gaseous VCl3(NiPr2)⁻, triplet, anion of: trichloro(diisopropylamido)vanadium
functional: ωB97X-D3(BJ)
V-Cl distance (center to ligand): 2.285 Å
V-N distance: 1.846 Å
smallest Cl-V-Cl angle: 107 degrees
largest Cl-V-Cl angle: 116 degrees
smallest Cl-V-N angle: 108 degrees
largest Cl-V-N angle: 110 degrees